Relaxed structures from a DFT study of a Si dangling bond (backed by two Si and one O) near the interface of HfO2 on Si(001)

They can include metastable forms and reference structures, such as a clean host or a free molecule. Learned potentials proposed many of the starting structures, and made any amorphous part.

A reaction's end (H5Hf39O90SSi104, net moment 1 μB), relaxed in r2SCAN:
239
Lattice="10.8885 0 0 0 10.8885 0 -0.3885 -0.5417 31.6355" pbc="T T T"
O 1.296 9.345 0.16
O 1.161 4.145 0.281
Si 7.624 8.389 0.385
Si 0.135 10.486 0.387
Si 5.345 10.715 0.414
Si 2.383 3.08 0.537
Si 10.845 5.197 0.642
Si 7.42 3.185 0.728
Si 5.807 4.982 0.718
Si 2.368 8.22 0.675
Si 1.208 1.32 1.662
Si 9.302 9.489 1.686
Si 6.506 1.345 1.83
Si 9.274 4.037 1.911
Si 3.946 4.119 1.917
Si 6.668 6.805 1.889
Si 3.901 9.511 1.859
Si 1.113 6.754 1.959
Si 7.981 -0.011 3.095
Si 10.694 2.61 3.124
Si 2.519 0.022 3.155
Si 5.248 8.134 3.211
Si 10.597 8.16 3.186
Si 5.183 2.667 3.265
Si 2.554 5.45 3.26
Si 8.018 5.478 3.282
Si 9.317 1.316 4.518
Si 1.151 4.025 4.509
Si 1.12 9.534 4.497
Si 6.627 9.528 4.508
Si 3.834 1.327 4.605
Si 6.588 4.074 4.551
Si 3.874 6.819 4.603
Si 9.345 6.816 4.636
Si 5.247 -0.031 5.898
Si 10.657 -0.027 5.9
Si 2.481 2.704 5.931
Si 7.96 2.698 5.88
Si 5.227 5.426 5.928
Si 10.715 5.408 5.909
Si 2.476 8.18 5.897
Si 7.944 8.178 5.925
Si 9.313 4.062 7.236
Si 3.86 9.515 7.246
Si 1.112 1.344 7.263
Si 6.593 1.346 7.26
Si 3.853 4.07 7.283
Si 1.157 6.789 7.278
Si 6.584 6.806 7.263
Si 9.305 9.52 7.289
Si 2.496 -0.011 8.595
Si 7.938 -0.009 8.648
Si 5.223 2.703 8.631
Si 10.647 2.71 8.618
Si 7.959 5.436 8.589
Si 5.199 8.146 8.614
Si 10.663 8.144 8.637
Si 2.505 5.432 8.658
Si 3.825 1.344 9.97
Si 9.302 1.365 9.993
Si 1.107 4.064 9.985
Si 6.598 4.098 9.95
Si 3.875 6.793 10.008
Si 9.299 6.77 9.983
Si 1.154 9.522 9.965
Si 6.542 9.509 9.977
Si 5.165 -0.021 11.342
Si 10.696 0.008 11.327
Si 2.454 2.691 11.345
Si 7.952 2.765 11.331
Si 7.886 8.108 11.316
Si 2.499 8.165 11.344
Si 5.239 5.413 11.356
Si 10.661 5.428 11.376
Si 6.503 1.438 12.596
Si 9.294 9.489 12.556
Si 3.822 4.056 12.658
Si 1.175 6.785 12.699
Si 3.816 9.514 12.748
Si 1.125 1.353 12.772
Si 9.309 4.081 12.76
Si 6.574 6.76 12.759
Si 7.929 0.048 13.787
Si 10.617 8.147 13.961
Si 5.114 2.689 14.06
Si 2.567 5.434 14.087
Si 5.164 8.117 14.1
Si 2.475 -0.013 14.169
Si 10.71 2.775 14.166
Si 7.935 5.4 14.165
Si 6.615 9.613 15.129
Si 9.197 1.331 15.254
Si 6.417 4.071 15.423
Si 9.417 6.753 15.428
Si 1.045 9.453 15.402
Si 1.269 4.11 15.528
Si 3.842 1.33 15.556
Si 3.869 6.77 15.578
Si 8.065 8.368 16.437
Si 7.515 2.344 16.533
Si 10.268 -0.254 16.572
Si 1.958 7.681 16.631
Si 5.482 0.02 16.734
Si 0.339 5.905 16.763
Si 2.702 2.839 17.028
Si 5.031 5.212 17.041
H 1.362 1.829 17.115
O 6.569 1.181 17.239
O 9.12 9.505 17.181
O 3.9 4.063 17.326
O 6.934 7.672 17.317
S 8.43 3.738 17.825
H 2.196 8.124 18.022
O 4.981 9.955 17.971
O 10.524 0.394 18.058
O 0.141 5.512 18.314
H 9.333 2.931 18.445
O 5.651 5.743 18.462
O 2.764 2.458 18.661
Hf 5.974 7.945 19.068
Hf 1.107 1.415 19.339
Hf 9.245 10.222 19.348
O 7.735 8.949 19.422
O 1.74 10.334 19.491
O 3.918 7.87 19.585
Hf 3.719 9.985 19.744
O -0.22 2.832 19.766
O 8.145 0.921 19.886
O 8.677 6.134 19.877
Hf 10.218 4.862 20.029
O 4.408 0.998 20.134
O 6.051 2.964 20.082
Hf 4.019 3.14 20.27
O 10.148 8.725 20.323
Hf 6.917 4.869 20.442
O 2.555 4.562 20.558
O 5.534 9.637 20.646
O 6.575 7.026 20.699
O 10.558 0.368 20.766
O 8.644 3.787 20.827
Hf 6.339 0.804 20.85
O 2.097 1.933 21.113
O 4.899 5.029 21.07
Hf 3.367 6.576 21.148
Hf 8.424 7.8 21.152
Hf 9.295 1.975 21.437
Hf 0.883 9.593 21.488
O 0.428 5.264 21.601
O 1.562 7.641 21.586
O 2.963 10.026 21.651
O 7.64 9.965 21.899
O 7.378 1.907 22.23
O 4.073 2.873 22.317
Hf 1.743 3.774 22.333
O 4.49 7.628 22.327
O 9.206 6.353 22.435
O 6.965 4.93 22.507
O -0.143 2.809 22.594
O 5.289 0.432 22.701
Hf 3.236 0.859 22.723
Hf 5.718 9.09 22.789
O 10.238 8.743 22.869
O 3.105 5.438 22.969
Hf 0.228 6.772 23.022
Hf 5.082 4.53 23.237
O 7.454 7.963 23.2
O 1.119 -0.263 23.289
O 9.315 0.744 23.396
O 2.109 2.223 23.741
Hf 8.661 9.755 23.714
Hf 7.895 6.008 24.016
Hf 0.273 1.466 24.124
Hf 6.798 1.479 24.12
O 0.926 5.037 24.095
O 6.057 3.258 24.444
O 1.691 7.723 24.365
O 3.348 -0.285 24.493
O 5.787 5.99 24.526
O 6.728 10.34 24.491
O 5.005 8.573 24.768
O 9.992 6.657 24.855
Hf 2.671 5.987 24.975
O 3.713 4.237 25.119
O 8.595 4.433 25.225
Hf 1.705 9.577 25.267
O 5.146 1.333 25.591
O 0.295 2.861 25.568
O 8.936 9.627 25.705
O 0.784 0.396 25.833
O 8.048 1.517 25.761
Hf 10.567 4.807 25.783
O 7.701 7.075 25.823
Hf 4.82 10.269 25.9
Hf 5.724 7.245 26.109
Hf 4.414 2.986 26.428
O 3.709 6.835 26.513
O 1.455 5.663 26.576
Hf 9.46 7.777 26.573
Hf 7.829 3.293 26.834
O 0.399 8.703 26.757
O 3.093 9.484 26.801
O 5.967 4.191 26.916
O 6.268 9.192 27.064
Hf 8.05 -0.138 27.297
Hf 0.512 1.83 27.382
O 2.544 2.697 27.365
O 9.8 3.382 27.37
O 9.927 5.995 27.521
O 4.53 0.331 27.938
O 9.852 0.498 27.871
O 7.117 1.696 27.998
Hf 2.373 6.682 28.136
O 6.171 6.728 28.118
O 8.931 8.901 28.215
O 1.466 0.227 28.578
O 3.71 5.297 28.693
Hf -0.036 9.723 28.693
O 4.768 2.955 28.795
O 7.857 4.319 28.752
Hf 3.155 9.939 28.813
Hf 5.896 4.889 28.89
Hf 10.117 4.632 29.023
O 1.677 8.475 29.03
O 0.561 2.989 29.106
O 6.973 -0.441 29.2
Hf 2.537 3.637 29.166
O 1.233 5.381 29.206
O 4.412 8.441 29.245
Hf 6.392 8.485 29.169
Hf 5.676 1.166 29.273
O 7.496 7.363 30.503
O 10.197 10.254 30.509
O 4.427 -0.029 30.635
O 2.78 2.443 30.757
O 5.365 4.884 30.804
H 7.251 2.308 30.885
O 9.761 5.139 30.911
H 2.637 6.994 31.165
O 6.08 9.027 31.593

A reaction's end (H5Hf39O90SSi104, net moment 1 μB), relaxed in r2SCAN:
239
Lattice="10.8885 0 0 0 10.8885 0 -0.3885 -0.5417 31.6355" pbc="T T T"
O 1.297 9.328 0.149
O 1.184 4.131 0.249
Si 7.615 8.353 0.374
Si 0.144 10.474 0.407
Si 5.328 10.677 0.423
Si 2.399 3.059 0.53
Si 7.421 3.16 0.724
Si 5.807 4.957 0.726
Si 10.867 5.174 0.653
Si 2.364 8.202 0.683
Si 1.227 1.301 1.673
Si 9.301 9.46 1.678
Si 6.511 1.312 1.822
Si 9.29 4.006 1.907
Si 3.953 4.09 1.925
Si 6.678 6.775 1.894
Si 3.901 9.477 1.878
Si 1.126 6.728 1.973
Si 7.988 -0.043 3.097
Si 10.709 2.585 3.135
Si 2.531 -0.001 3.174
Si 5.262 8.104 3.224
Si 10.602 8.134 3.191
Si 5.195 2.634 3.269
Si 2.569 5.422 3.275
Si 8.036 5.448 3.285
Si 9.334 1.282 4.525
Si 1.169 3.996 4.528
Si 1.132 9.504 4.51
Si 6.644 9.497 4.522
Si 3.855 1.296 4.624
Si 6.606 4.04 4.557
Si 3.894 6.785 4.622
Si 9.362 6.784 4.648
Si 5.27 -0.062 5.913
Si 10.674 -0.057 5.913
Si 2.503 2.674 5.949
Si 7.98 2.665 5.887
Si 5.251 5.392 5.944
Si 10.736 5.38 5.923
Si 2.495 8.149 5.908
Si 7.966 8.148 5.938
Si 9.336 4.027 7.249
Si 1.137 1.308 7.282
Si 6.621 1.311 7.277
Si 3.881 4.035 7.306
Si 1.183 6.757 7.298
Si 6.612 6.773 7.282
Si 3.885 9.48 7.263
Si 9.331 9.485 7.309
Si 2.525 -0.048 8.607
Si 5.257 2.665 8.644
Si 10.672 2.677 8.626
Si 7.992 5.404 8.6
Si 5.228 8.113 8.628
Si 7.966 -0.044 8.663
Si 2.534 5.403 8.674
Si 10.692 8.111 8.652
Si 3.862 1.299 9.986
Si 9.336 1.328 10.009
Si 1.131 4.032 9.999
Si 6.635 4.063 9.965
Si 9.335 6.732 10.005
Si 3.91 6.761 10.03
Si 1.192 9.48 9.987
Si 6.574 9.472 9.999
Si 10.73 -0.034 11.328
Si 2.487 2.654 11.328
Si 7.995 2.733 11.33
Si 7.921 8.065 11.32
Si 5.2 -0.059 11.354
Si 5.277 5.378 11.358
Si 10.704 5.4 11.389
Si 2.54 8.127 11.363
Si 6.549 1.408 12.594
Si 3.85 4.017 12.649
Si 9.334 9.445 12.563
Si 1.225 6.746 12.733
Si 1.177 1.311 12.764
Si 9.348 4.05 12.774
Si 6.61 6.715 12.774
Si 3.865 9.467 12.779
Si 7.962 0.006 13.737
Si 10.661 8.114 13.943
Si 5.156 2.666 14.005
Si -0.116 2.732 14.132
Si 2.626 5.387 14.077
Si 5.212 8.058 14.113
Si 2.514 -0.046 14.162
Si 7.979 5.369 14.169
Si 6.68 9.568 15.12
Si 9.262 1.272 15.191
Si 6.438 4.028 15.417
Si 9.47 6.733 15.426
Si 1.089 9.412 15.398
Si 3.945 1.28 15.529
Si 1.306 4.086 15.538
Si 3.919 6.696 15.612
Si 7.556 2.264 16.4
Si 8.136 8.347 16.399
Si 10.324 -0.276 16.527
Si 1.997 7.63 16.61
Si 5.555 -0.032 16.696
Si 0.368 5.884 16.74
Si 2.933 2.945 16.868
Si 5.135 5.19 17.082
O 6.655 1.125 17.221
O 9.178 9.507 17.2
O 7.029 7.659 17.341
O 4.05 3.987 17.603
S 8.389 3.566 17.928
O 10.597 0.458 18.002
H 2.22 8.082 18.004
O 5.051 9.91 17.977
O 2.393 2.275 18.275
O 0.09 5.498 18.301
O 5.736 5.764 18.511
H 7.44 3.066 18.782
H 9.898 2.771 18.9
Hf 6.004 7.975 19.003
Hf 9.237 10.254 19.281
Hf 1.105 1.294 19.439
O 7.712 9.024 19.433
O 1.714 10.262 19.507
O 10.577 2.819 19.641
O 3.938 7.891 19.58
Hf 3.734 9.984 19.694
O 8.121 0.94 19.915
O 8.619 6.215 19.869
O 4.379 1.069 19.97
Hf 10.137 4.978 20.009
O 6.046 3.031 20.052
Hf 3.994 3.189 20.177
O 10.118 8.783 20.307
O 2.526 4.566 20.486
Hf 6.88 4.983 20.476
O 6.548 7.126 20.739
O 5.492 9.72 20.669
O 10.528 0.402 20.769
Hf 6.28 0.84 20.829
O 8.616 3.823 20.808
O 2.085 1.993 21.046
O 4.858 5.076 21.047
Hf 3.357 6.626 21.13
Hf 8.388 7.91 21.19
Hf 9.21 1.988 21.474
Hf 0.864 9.589 21.496
O 0.408 5.3 21.566
O 1.537 7.665 21.58
O 2.949 10.092 21.618
O 7.613 9.97 21.912
O 7.317 1.937 22.237
O 4.05 2.912 22.226
Hf 1.736 3.828 22.299
O 4.439 7.673 22.336
O 9.168 6.387 22.415
O -0.148 2.823 22.513
O 6.924 4.961 22.517
O 5.249 0.479 22.68
Hf 3.214 0.871 22.742
Hf 5.695 9.122 22.802
O 3.066 5.465 22.939
O 10.197 8.773 22.859
Hf 0.189 6.788 23.019
Hf 5.032 4.564 23.23
O 7.44 8.001 23.24
O 1.104 -0.217 23.265
O 9.281 0.796 23.399
O 2.089 2.279 23.696
Hf 8.633 9.793 23.743
Hf 7.874 6.034 24.034
Hf 0.259 1.513 24.102
O 0.894 5.067 24.076
Hf 6.762 1.508 24.151
O 1.657 7.762 24.343
O 5.948 3.263 24.427
O 3.332 -0.242 24.493
O 5.77 6.015 24.524
O 6.695 10.372 24.462
O 9.961 6.681 24.848
O 4.985 8.604 24.775
Hf 2.64 6.033 24.974
O 3.68 4.287 25.102
O 8.571 4.447 25.231
Hf 1.676 9.602 25.282
O 0.283 2.896 25.546
O 5.14 1.345 25.636
O 8.886 9.651 25.72
O 0.757 0.436 25.8
O 8.009 1.543 25.774
Hf 10.552 4.839 25.79
O 7.687 7.089 25.837
Hf 4.784 10.284 25.936
Hf 5.712 7.27 26.119
Hf 4.417 3.036 26.411
O 3.695 6.869 26.5
O 1.442 5.714 26.571
Hf 9.445 7.8 26.592
O 0.367 8.747 26.725
O 3.054 9.521 26.803
Hf 7.841 3.308 26.885
O 5.985 4.208 26.909
O 6.236 9.201 27.072
Hf 8.033 -0.126 27.343
O 2.544 2.719 27.347
Hf 0.513 1.856 27.374
O 9.82 3.418 27.369
O 9.918 6.024 27.526
O 9.841 0.533 27.869
O 4.521 0.316 27.971
O 7.123 1.704 28.041
O 6.156 6.739 28.119
Hf 2.414 6.718 28.161
O 8.932 8.932 28.224
O 1.456 0.254 28.56
O 3.729 5.293 28.666
Hf -0.052 9.755 28.714
O 4.772 2.955 28.768
O 7.863 4.329 28.763
Hf 5.898 4.898 28.906
Hf 3.129 9.962 28.854
Hf 10.152 4.661 29.041
O 1.635 8.5 29.016
O 0.574 3.005 29.098
O 6.943 -0.452 29.21
Hf 2.552 3.639 29.167
O 1.257 5.401 29.196
O 4.315 8.37 29.181
Hf 6.317 8.479 29.204
Hf 5.665 1.173 29.306
O 7.459 7.335 30.474
O 10.213 10.273 30.524
O 4.395 -0.089 30.619
O 2.797 2.424 30.737
O 5.35 4.861 30.803
H 7.224 2.288 30.868
O 9.79 5.142 30.918
H 2.63 6.989 31.158
O 6.043 8.978 31.545

A reaction's end (H5Hf39O90SSi104, net moment 1 μB), relaxed in r2SCAN:
239
Lattice="10.8885 0 0 0 10.8885 0 -0.3885 -0.5417 31.6355" pbc="T T T"
O 1.335 9.366 0.156
O 1.182 4.159 0.279
Si 7.64 8.395 0.387
Si 0.154 10.485 0.389
Si 5.373 10.731 0.434
Si 2.393 3.08 0.542
Si 10.855 5.2 0.641
Si 7.445 3.19 0.733
Si 5.823 4.981 0.717
Si 2.395 8.232 0.678
Si 1.222 1.324 1.67
Si 9.326 9.49 1.694
Si 6.538 1.355 1.851
Si 9.296 4.042 1.925
Si 3.968 4.116 1.921
Si 6.689 6.805 1.889
Si 3.928 9.517 1.87
Si 1.133 6.762 1.953
Si 8.015 -0.004 3.111
Si 10.72 2.618 3.141
Si 2.545 0.03 3.164
Si 5.278 8.139 3.22
Si 10.628 8.167 3.195
Si 5.213 2.676 3.281
Si 2.58 5.459 3.26
Si 8.045 5.488 3.292
Si 9.351 1.321 4.539
Si 1.185 4.034 4.521
Si 1.153 9.541 4.511
Si 6.661 9.531 4.52
Si 3.865 1.332 4.616
Si 6.621 4.083 4.569
Si 3.905 6.823 4.612
Si 9.378 6.824 4.646
Si 5.282 -0.024 5.909
Si 10.697 -0.018 5.92
Si 2.519 2.714 5.945
Si 7.997 2.709 5.902
Si 5.262 5.437 5.947
Si 10.753 5.421 5.92
Si 2.514 8.19 5.911
Si 7.983 8.187 5.941
Si 6.629 1.349 7.275
Si 1.156 1.354 7.283
Si 3.893 4.075 7.303
Si 9.359 4.078 7.256
Si 1.197 6.799 7.295
Si 6.628 6.814 7.282
Si 3.901 9.522 7.265
Si 9.345 9.526 7.308
Si 2.543 0 8.618
Si 10.701 2.731 8.639
Si 8.006 5.449 8.616
Si 5.248 8.157 8.634
Si 7.98 0.001 8.668
Si 5.267 2.705 8.652
Si 2.549 5.444 8.678
Si 10.706 8.153 8.659
Si 3.873 1.351 10.004
Si 9.346 1.388 9.999
Si 1.165 4.078 10.021
Si 6.649 4.095 9.97
Si 3.932 6.796 10.024
Si 9.351 6.782 10.017
Si 1.199 9.532 9.984
Si 6.592 9.514 10.005
Si 10.739 0.041 11.329
Si 5.221 -0.014 11.375
Si 2.523 2.714 11.391
Si 8.008 2.775 11.362
Si 5.297 5.411 11.374
Si 10.709 5.434 11.414
Si 7.939 8.121 11.356
Si 2.554 8.17 11.352
Si 6.564 1.446 12.63
Si 9.335 9.549 12.571
Si 3.916 4.06 12.722
Si 1.239 6.796 12.716
Si 1.156 1.386 12.787
Si 9.356 4.089 12.811
Si 6.646 6.724 12.783
Si 3.87 9.506 12.765
Si 7.981 0.084 13.858
Si 10.684 8.208 13.924
Si 2.511 0.01 14.143
Si 5.245 2.712 14.139
Si 2.635 5.441 14.121
Si 5.219 8.07 14.091
Si -0.151 2.773 14.227
Si 7.999 5.392 14.25
Si 6.654 9.564 15.108
Si 9.195 1.387 15.373
Si 9.541 6.812 15.392
Si 1.117 9.471 15.382
Si 3.916 1.303 15.524
Si 6.588 3.989 15.624
Si 1.283 4.172 15.57
Si 3.941 6.76 15.621
Si 8.121 8.35 16.427
Si 10.319 -0.256 16.547
Si 2.044 7.728 16.631
Si 5.453 -0.114 16.709
Si 7.585 2.254 16.914
Si 2.893 2.972 16.9
Si 0.38 5.981 16.855
Si 5.141 5.202 17.096
O 6.527 0.987 17.245
O 9.164 9.511 17.173
S 9.18 4.422 17.292
O 7.022 7.622 17.332
O 4.022 4.025 17.544
H 8.276 5.404 17.476
O 4.929 9.795 17.924
O 10.603 0.416 18.021
H 2.33 8.297 17.963
O 2.362 2.298 18.286
H 8.002 2.447 18.294
O 5.751 5.741 18.52
O 0.441 5.859 18.477
Hf 5.974 7.963 19.048
Hf 9.233 10.216 19.3
O 7.713 8.97 19.407
Hf 1.006 1.37 19.474
O 3.904 7.824 19.584
O 1.656 10.259 19.556
Hf 3.655 9.94 19.701
O 10.63 2.843 19.792
Hf 10.16 4.876 19.824
O 8.081 0.852 19.904
O 4.338 1 19.93
O 8.621 6.17 19.872
O 5.979 2.979 20.028
Hf 3.959 3.117 20.24
O 10.109 8.735 20.297
O 2.483 4.503 20.502
Hf 6.847 4.917 20.451
O 8.529 3.774 20.629
O 5.472 9.658 20.602
O 6.526 7.088 20.744
O 10.484 0.372 20.781
Hf 6.248 0.817 20.793
O 2.104 1.929 21.08
O 4.816 5.015 21.052
Hf 3.307 6.557 21.122
Hf 8.394 7.828 21.173
Hf 9.198 2.025 21.362
O 0.298 5.235 21.523
Hf 0.845 9.546 21.48
O 1.502 7.611 21.585
O 2.943 10.03 21.642
O 7.565 9.902 21.904
O 7.299 1.922 22.176
O 4.097 2.81 22.258
Hf 1.61 3.783 22.267
O 4.402 7.608 22.319
O 9.11 6.333 22.44
O 6.897 4.909 22.494
O -0.249 2.792 22.574
O 5.239 0.409 22.651
Hf 3.195 0.836 22.747
O 10.141 8.706 22.827
Hf 5.665 9.058 22.755
O 3.02 5.38 22.929
Hf 0.135 6.724 22.984
Hf 5.014 4.488 23.224
O 7.389 7.946 23.249
O 1.05 -0.295 23.276
O 9.198 0.743 23.412
O 2.022 2.227 23.669
Hf 8.593 9.735 23.716
O 0.843 5.011 24.049
Hf 7.817 5.989 24.019
Hf 0.194 1.441 24.089
Hf 6.78 1.469 24.084
O 1.621 7.697 24.344
O 6.03 3.242 24.418
O 3.287 -0.284 24.495
O 5.705 5.972 24.509
O 6.654 10.34 24.478
O 4.946 8.562 24.748
O 9.925 6.634 24.843
Hf 2.604 5.957 24.932
O 3.659 4.203 25.089
O 8.535 4.402 25.207
Hf 1.649 9.545 25.261
O 0.235 2.829 25.54
O 5.095 1.332 25.562
O 8.865 9.592 25.703
O 0.722 0.37 25.804
O 7.989 1.496 25.762
Hf 10.5 4.774 25.761
O 7.632 7.019 25.849
Hf 4.793 10.262 25.876
Hf 5.652 7.23 26.097
Hf 4.357 2.967 26.419
O 1.396 5.616 26.533
O 3.639 6.798 26.483
Hf 9.397 7.746 26.566
O 0.345 8.673 26.741
Hf 7.769 3.276 26.824
O 3.059 9.45 26.78
O 5.909 4.177 26.898
O 6.219 9.178 27.048
Hf 7.999 -0.147 27.293
Hf 0.461 1.803 27.359
O 2.486 2.675 27.35
O 9.747 3.355 27.351
O 9.881 5.966 27.507
O 4.482 0.321 27.92
O 9.808 0.469 27.863
O 7.078 1.692 28
Hf 2.291 6.637 28.098
O 6.092 6.722 28.118
O 8.882 8.873 28.214
O 1.422 0.197 28.553
O 7.805 4.314 28.735
O 3.645 5.279 28.685
Hf -0.082 9.696 28.685
O 4.712 2.942 28.776
Hf 3.115 9.905 28.775
Hf 5.834 4.877 28.876
Hf 10.054 4.599 29.012
O 1.641 8.436 28.998
O 0.503 2.953 29.095
O 6.936 -0.446 29.178
Hf 2.477 3.608 29.158
O 1.169 5.346 29.178
Hf 6.381 8.475 29.167
Hf 5.621 1.154 29.264
O 4.409 8.482 29.288
O 7.494 7.365 30.502
O 10.192 10.229 30.511
O 4.452 0.008 30.67
O 2.759 2.427 30.747
O 5.351 4.871 30.799
H 7.275 2.305 30.894
O 9.748 5.112 30.91
H 2.659 7.006 31.164
O 6.106 9.043 31.607

A reaction's end (H5Hf39O90SSi104, net moment 1 μB), relaxed in r2SCAN:
239
Lattice="10.8885 0 0 0 10.8885 0 -0.3885 -0.5417 31.6355" pbc="T T T"
O 1.307 9.347 0.151
O 1.185 4.156 0.255
Si 7.626 8.371 0.39
Si 0.142 10.481 0.412
Si 5.34 10.694 0.42
Si 2.387 3.07 0.553
Si 7.421 3.177 0.733
Si 5.808 4.973 0.729
Si 10.856 5.188 0.651
Si 2.368 8.217 0.689
Si 1.215 1.315 1.685
Si 9.305 9.478 1.696
Si 6.51 1.33 1.831
Si 9.287 4.024 1.918
Si 3.952 4.11 1.931
Si 6.675 6.794 1.9
Si 3.906 9.498 1.877
Si 1.118 6.747 1.972
Si 7.989 -0.019 3.108
Si 10.705 2.606 3.149
Si 2.534 0.019 3.177
Si 5.263 8.128 3.231
Si 10.606 8.154 3.204
Si 5.196 2.657 3.277
Si 2.565 5.446 3.277
Si 8.035 5.471 3.293
Si 9.33 1.306 4.539
Si 1.169 4.02 4.536
Si 1.135 9.528 4.519
Si 6.644 9.521 4.532
Si 3.853 1.322 4.631
Si 6.605 4.066 4.567
Si 3.89 6.811 4.625
Si 9.36 6.808 4.658
Si 5.269 -0.034 5.923
Si 10.676 -0.031 5.922
Si 7.98 2.693 5.899
Si 10.736 5.406 5.934
Si 2.497 8.177 5.918
Si 7.966 8.175 5.949
Si 2.503 2.701 5.959
Si 5.249 5.421 5.95
Si 1.135 1.337 7.293
Si 6.619 1.344 7.289
Si 3.879 4.067 7.315
Si 9.337 4.055 7.261
Si 1.183 6.787 7.307
Si 6.609 6.803 7.292
Si 3.884 9.509 7.273
Si 9.331 9.515 7.319
Si 2.524 -0.018 8.619
Si 10.675 2.71 8.641
Si 7.99 5.433 8.609
Si 5.228 8.145 8.641
Si 7.968 -0.008 8.672
Si 5.255 2.701 8.657
Si 2.535 5.436 8.685
Si 10.694 8.143 8.663
Si 3.857 1.337 9.996
Si 9.335 1.364 10.024
Si 1.136 4.067 10.014
Si 6.633 4.101 9.982
Si 3.91 6.794 10.045
Si 9.335 6.762 10.01
Si 1.192 9.512 10.002
Si 6.574 9.511 10.006
Si 10.732 0.005 11.342
Si 2.492 2.694 11.349
Si 7.992 2.771 11.348
Si 7.922 8.1 11.318
Si 5.2 -0.015 11.36
Si 5.28 5.418 11.381
Si 10.704 5.435 11.4
Si 2.542 8.161 11.381
Si 6.543 1.448 12.613
Si 9.333 9.474 12.561
Si 3.861 4.051 12.679
Si 1.226 6.774 12.748
Si 1.171 1.359 12.782
Si 9.345 4.092 12.789
Si 6.615 6.77 12.787
Si 3.869 9.515 12.786
Si 7.954 0.025 13.731
Si 10.661 8.154 13.945
Si 5.17 2.708 14.053
Si 2.622 5.413 14.1
Si 5.219 8.122 14.128
Si 2.522 0.007 14.168
Si -0.136 2.768 14.157
Si 7.981 5.424 14.178
Si 9.224 1.296 15.183
Si 6.678 9.634 15.159
Si 6.451 4.101 15.447
Si 9.477 6.779 15.437
Si 1.093 9.464 15.382
Si 3.937 1.324 15.568
Si 1.29 4.115 15.566
Si 3.915 6.759 15.603
Si 7.568 2.328 16.431
Si 8.147 8.395 16.406
Si 10.338 -0.219 16.507
Si 2 7.695 16.604
Si 0.384 5.941 16.747
Si 5.557 0.036 16.751
Si 2.924 2.991 16.912
Si 5.117 5.27 17.072
O 9.208 9.549 17.196
O 6.621 1.238 17.295
O 7.065 7.737 17.389
S 8.72 3.682 17.627
O 4.021 4.083 17.566
O 10.626 0.519 17.981
H 2.234 8.177 17.986
O 5.059 9.945 18.02
H 9.645 2.82 18.086
O 0.158 5.568 18.322
O 2.474 2.322 18.368
O 5.731 5.863 18.491
H 6.445 2.7 18.976
Hf 5.976 8.018 19.021
Hf 9.27 10.268 19.249
Hf 1.033 1.402 19.467
O 7.68 9.128 19.471
O 1.694 10.31 19.545
O 6.014 3.243 19.65
O 3.884 7.873 19.589
Hf 3.686 9.985 19.713
O 8.127 0.949 19.863
O -0.226 2.88 19.872
O 8.647 6.241 19.862
O 4.549 1.011 20.022
Hf 10.159 4.909 19.955
Hf 3.959 3.126 20.218
O 10.129 8.778 20.26
Hf 6.903 5.076 20.417
O 2.501 4.495 20.499
O 8.534 3.843 20.735
O 6.566 7.152 20.742
O 5.418 9.543 20.719
O 10.505 0.402 20.775
Hf 6.396 0.487 20.88
O 4.856 4.992 21.004
O 2.175 1.935 21.069
Hf 3.316 6.555 21.107
Hf 8.446 7.892 21.181
Hf 9.199 2.049 21.39
Hf 0.858 9.582 21.479
O 0.376 5.288 21.552
O 1.531 7.645 21.582
O 2.946 10.072 21.645
O 7.571 9.927 21.93
O 7.261 1.884 22.123
O 4.18 2.816 22.231
Hf 1.646 3.786 22.293
O 9.15 6.359 22.426
O 4.414 7.529 22.359
O 6.906 5.007 22.469
O -0.222 2.813 22.594
O 5.277 0.34 22.721
Hf 3.26 0.848 22.757
O 10.131 8.729 22.794
Hf 5.652 8.975 22.848
O 3.048 5.359 22.923
Hf 0.174 6.764 23.018
Hf 5.063 4.511 23.216
O 1.044 -0.296 23.288
O 7.431 7.971 23.265
O 9.195 0.774 23.408
O 2.061 2.232 23.663
Hf 8.61 9.755 23.776
Hf 7.859 6.003 24.034
Hf 0.224 1.449 24.099
Hf 6.795 1.472 24.084
O 0.875 5.025 24.06
O 1.655 7.706 24.349
O 6.122 3.271 24.356
O 3.304 -0.266 24.509
O 5.75 5.988 24.532
O 6.704 10.335 24.537
O 9.956 6.653 24.848
O 4.945 8.572 24.782
Hf 2.644 5.955 24.951
O 3.71 4.205 25.107
O 8.57 4.424 25.215
Hf 1.674 9.553 25.295
O 0.279 2.84 25.545
O 5.112 1.371 25.556
O 8.936 9.613 25.724
O 0.739 0.382 25.811
O 8.006 1.503 25.766
Hf 10.538 4.783 25.778
O 7.67 7.059 25.847
Hf 4.805 10.293 25.91
Hf 5.69 7.237 26.136
Hf 4.357 2.97 26.476
O 1.433 5.638 26.545
O 3.671 6.813 26.49
Hf 9.44 7.75 26.599
Hf 7.796 3.276 26.831
O 0.382 8.671 26.752
O 3.079 9.481 26.799
O 5.935 4.165 26.903
O 6.231 9.179 27.063
Hf 8.02 -0.147 27.319
O 9.777 3.364 27.348
Hf 0.478 1.811 27.378
O 2.496 2.687 27.382
O 9.907 5.969 27.513
O 4.51 0.337 27.929
O 9.824 0.483 27.879
O 7.1 1.685 28.014
Hf 2.348 6.664 28.129
O 6.134 6.713 28.127
O 8.914 8.886 28.225
O 1.442 0.212 28.56
O 7.834 4.306 28.738
O 3.678 5.27 28.679
Hf -0.059 9.713 28.725
O 4.742 2.938 28.788
Hf 3.139 9.928 28.825
Hf 5.865 4.869 28.898
Hf 10.078 4.606 29.031
O 1.655 8.463 29.018
O 0.515 2.966 29.108
O 6.945 -0.457 29.193
Hf 2.485 3.623 29.195
O 1.198 5.365 29.182
O 4.374 8.412 29.223
Hf 6.361 8.467 29.203
Hf 5.655 1.157 29.296
O 7.488 7.343 30.498
O 10.199 10.254 30.525
O 4.413 -0.064 30.619
O 2.769 2.415 30.755
O 5.357 4.867 30.802
H 7.223 2.302 30.876
O 9.763 5.122 30.911
H 2.632 6.996 31.168
O 6.069 9.002 31.556
